Simulation summary

Within PBEsol on r2SCAN geometries, slip by 1/2[1-11] on (110) in Nb (space group Im-3m) (under 2% tensile biaxial strain in the plane) (remark: not checked against measurements) is found to have an unstable stacking energy, atoms relaxed only perpendicular to the fault plane of 764 mJ/m².
Within rev-vdW-DF2 on r2SCAN+rVV10 geometries, Mo/1H-WSe2 free-standing monolayer with a four-Se vacancy cluster made of two adjacent empty columns (one Mo atom) (remark: the same calculation in r2SCAN+rVV10 missed its lab check) is found to have an E_ads at the most favorable site, referenced to the isolated atom, positive for binding of 5.31 eV, a relative energy of the permeation transition state (reference: isolated atom) of -4.14 eV, an energy relative to an adatom on the pristine sheet at its deepest site of -4.48 eV and a relative energy of the pass-through transition state (zero: adatom on pristine sheet) of -3.31 eV.
Within PBE0-D3(BJ) on r2SCAN+rVV10 geometries, the reaction P=O + NH3 → P(NH2)-OH of one molecule with one P=O bond in borophosphosilicate glass (Si28B6P4O75, B:P:Si = 3:2:14) (selected typical bond: 1.45 Å, bonds from target P to O: 1.45, 1.57, 1.57 and 1.60 Å, coordination of the double-bond O: 1 P) (remark: the glass is a bond-switching model) is found to have a calculated zone-centre energy gap of the cell prior to the molecule's arrival of 7.77 eV, a calculated reactant-state energy gap of the cell at the Gamma point (molecule alongside) of 7.64 eV, a calculated transition-state band gap at Γ of 6.87 eV and a calculated cell bandgap at the Γ point after the reaction of 6.88 eV.
A neutral In atom on Si's site in Cl-covered Si(110) (1.25 nm² cell) was studied in RPBE//r2SCAN+rVV10 (remark: r2SCAN+rVV10 missed its lab check; includes the strain of a crowded layer), where its segregation energy from the sixth atomic layer to the top atomic layer, negative if favourable equals -0.31 eV, its segregation energy, 6th atomic layer → 2nd atomic layer (negative = favourable) equals -0.08 eV, its segregation energy from the sixth atomic layer to the third atomic layer, negative if favourable equals -0.08 eV, its E_seg(6→4), negative = favourable equals -0.06 eV and its segregation energy from the sixth atomic layer to the top atomic layer, with that site's Cl gone to the gas as ½ Cl2 (negative if favourable) equals 0.27 eV.
aqueous [TiO(SO4)(H2O)4] (octahedral, singlet, ligand bound by 1 sulfuryl O; ligand, in any protonation state: sulfate) was studied in ωB97M-V/SMD//B3LYP-D4 with 12 explicit outer waters, where its total IAO charge on the outer water molecules equals 0.19 e.
Within PBEsol ΔSCF on r2SCAN+rVV10 geometries, a C atom (bonded to 2 C and N) of intact adsorbed aniline on hydroxylated monoclinic HfO2(-111), with 2.3 terminal OH and 2.3 bridging OH per nm² (coverage 0.76 per nm²) (remark: not checked against measurements) is found to have a C 1s core-level shift relative to C bonded to N and 2 C in gas-phase aniline of -0.31 eV.
a single N atom interacting with a free-standing graphene sheet with one C vacancy (where the atom lands) was studied in r2SCAN+rVV10, where its out-of-plane distance from the sheet's midplane equals 0.00 Å, its AIM atomic charge q(N) equals -1.32 e, its magnetic moment in the PAW sphere of N equals 0.00 μB, its distance from the guest N to the nearest C atom in the sheet equals 1.41 Å, its maximal single-atom displacement in the host sheet equals 0.20 Å and its total spin magnetic moment equals 0.00 μB.
oxygen vacancy near the a-Al2O3/a-In3GaZn2O8 interface (distance to interface 2 = 5.2 Å, in a-In3GaZn2O8, nearest neighbors 2 × In, 2 × Zn) was studied in HSE06 (remark: one site in one model), where its total spin magnetization in charge state 0 equals 0.00 μB and its minimum zinc–zinc separation across the vacancy in the 0 charge state equals 2.44 Å.
A surface Y atom (bonded to 5 O, and to O of the adsorbate; 1.0 Å below the adsorbate-free surface's top heavy atom) beside reacted MoO2Cl2 (split into ClMoO2 (on O and Y) and Cl (on Y)) on bare bixbyite Y2O3(111) (coverage 0.52 per nm²) was studied in PBEsol ΔSCF on r2SCAN+rVV10 geometries (remark: its lab check passed, but had no case like this; other products may be lower; less sure for a transition metal in a compound), where its yttrium 3d5/2 core-electron binding energy shift (ΔCEBE) from the same level in the substrate equals 0.41 eV.
the gas-phase ligand-exchange reaction WF6 + Al(CH3)2Cl → WClF5 + Al(CH3)2F was studied in ωB97M-V//ωB97X-D3(BJ) (ωB97X-V for some structures), where its ratio of the Eckart tunneling-corrected to the uncorrected rate constant for the highest TS at 100 °C equals 1, its ratio of the Eckart tunneling-corrected to the uncorrected rate constant for the highest TS at 200 °C equals 1, its ratio of the Eckart tunneling-corrected to the uncorrected rate constant for the highest TS at 300 °C equals 1 and its ratio of the Eckart tunneling-corrected to the uncorrected rate constant for the highest TS at 400 °C equals 1.
an isolated F⁰–Fe⁰ atom pair (for the lowest state found, signed by the polarity of the iron end) was studied in scalar-relativistic r2SCAN, where its dipole moment μ at an interatomic distance of 0.4 Å equals 1.42 D, its dipole moment μ at an interatomic distance of 0.45 Å equals 0.73 D, its dipole moment μ at an interatomic distance of 0.5 Å equals 0.19 D, its dipole moment μ at an interatomic distance of 0.6 Å equals -0.80 D, its dipole moment μ at an interatomic distance of 0.7 Å equals -1.58 D and its dipole moment μ at an interatomic distance of 0.8 Å equals -2.07 D.
The etch step (*N)SiF3 + CHF3(g) → *N(CHF2) + SiF4(g) (CHF3 breaking the last Si-N back bond; once the site has reacted with 2 HF) on β-Si3N4(0001) with F and NH coverages of 6.0 and 6.0 nm⁻², respectively (in-plane supercell area: 1.50 nm2) was studied in transition-state theory on ωB97M-V//r2SCAN+rVV10 with a CCSD(T) cluster correction (remark: r2SCAN+rVV10 missed its lab check on barriers; a lower path may exist), where its base-10 logarithm of the forward rate per unoccupied site in s⁻¹, from the gas at 1 Torr, 25 °C equals -54.9, its base-10 logarithm of the forward rate per unoccupied site in s⁻¹, from the gas at 1 Torr, 250 °C equals -31.0, its base-10 logarithm of the forward rate per unoccupied site in s⁻¹, from the gas at 1 Torr, 600 °C equals -18.1, its log10 of the rate constant (s⁻¹) from the adsorbed state at 25 °C equals -49.7, its log10 of the rate constant (s⁻¹) from the adsorbed state at 250 °C equals -23.7 and its log10 of the rate constant (s⁻¹) from the adsorbed state at 600 °C equals -9.8.
Within RPBE, a near-interface Si dangling bond with three Si back-bonds at SiO2/Si(001) in model 3 (0.8 Å into the Si from interface 2, total charge 0, reaction: Si• + H2 → Si-H + H) (remark: one path at one site in one model; a doubtful saddle; no saddle lies above both ends; the same calculation in HSE06 missed its lab check) is found to have a saddle-point energy relative to the neutral dangling bond and H2 at infinite separation of 1.77 eV.
heavily indium-doped 3C-SiC (F-43m, doping concentration 3.0×10²¹ cm⁻³, 6.25% C-site substitution) (periodically repeated neutral dopants, lattice constants fixed at the undoped r2SCAN values, no SOC) was studied in TASK on r2SCAN geometries (remark: not checked against measurements; the conduction band edge is ill-defined), where its dopant-induced shift of the lowest CBM sublevel equals -0.764 eV, its CB-edge spectral weight in the lowest split level equals 27 %, its energy of the second-lowest split conduction-band-edge level in the doped crystal relative to the undoped edge equals 0.375 eV and its spectral weight carried by the second-lowest level arising from the conduction-band-edge splitting equals 63 %.
The Hf_Ge defect in zinc blende Ge0.5Si0.5 (modeled as ordered, 1 x 10^20 uncharged defects per cm^3, with off-centering of the hafnium atom) was studied in HSE06 (partly with r2SCAN force constants) + T-matrix and Boltzmann transport (remark: the same calculation in r2SCAN missed its lab check; from a small supercell, whose images affect the defect strongly; the real, disordered material conducts heat much less well), where its relative lowering of the 300 K lattice thermal conductivity equals 78 % and its added lattice thermal resistivity Δ(1/κL) at room temperature equals 26 m K/kW.
Within HSE06-D3(BJ)//r2SCAN+rVV10 with a ωB97M-V cluster correction, the etch step (*O)2Si(OH)2 + HCOOH(g) → (*O)Si(OCHO)(OH)2 + *OH (HCOOH breaking the Si-O back bond) on α-quartz SiO2(0001) with 9.7 geminal silanols per nm² (1.44 nm² cell) (remark: r2SCAN+rVV10 missed its lab check on barriers) is found to have a reaction barrier measured from the adsorbed initial state of 2.22 eV, a transition-state energy relative to the separated reactants of 1.65 eV and an Ea (reverse) of 0.45 eV.